formula & space group & case & functional & remark & net spin moment of the cell [μB] & largest spin moment on one atom [μB] \\
\hline
Ta2VO6 & C2/m & neutral O vacancy (next to 1 Ta), 36-atom cell & DFT (r2SCAN) & - & 12 & 2.372 \\
GeLa$_2$MgO$_6$ & R$\bar{3}$ & cadmium dopant on a lanthanum site (Cd$_{\mathrm{La}}$), 1 of 6 replaced & rev-vdW-DF2 & doubtful & 0.354 & 0.028 \\
Ag$_2$Br$_2$HgI$_2$ & P2 & neutral missing bromine atom (v$_{\mathrm{Br}}$), 28-atom simulation cell & DFT (LDA) & doubtful: the moment doesn't fit the electron count, so bands are partly filled on this k-mesh & 0.582 & 0.117 \\
La$_4$O$_{12}$Ti$_3$ & R$\bar{3}$ & indium dopant on a titanium site (In$_{\mathrm{Ti}}$) (site 2 of 2), 1 of 6 replaced & DFT (PBEsol) & - & 0.995 & 0.238 \\
I$_2$RbTl & R3m & mercury dopant on a thallium site (Hg$_{\mathrm{Tl}}$), 1 of 7 replaced & DFT (r2SCAN) & - & 1 & 0.444 \\
LuAP & Imma & cadmium dopant on an aluminum site (Cd$_{\mathrm{Al}}$), 1 of 8 replaced & DFT (r2SCAN) & - & 1 & 0.143 \\
ZnCr2SnO6 & R3 & F substituting for O (site 2 of 2), 1 in 24 & DFT (LDA) & - & 24.93 & 3.031 \\
hexagonal-diamond germanium & P6$_3$/mmc & manganese on a lattice site (Mn$_{\mathrm{Ge}}$), 1 of 48 replaced & TASK & doubtful: the moment doesn't fit the electron count, so bands are partly filled on this k-mesh & 3.5 & 3.845 \\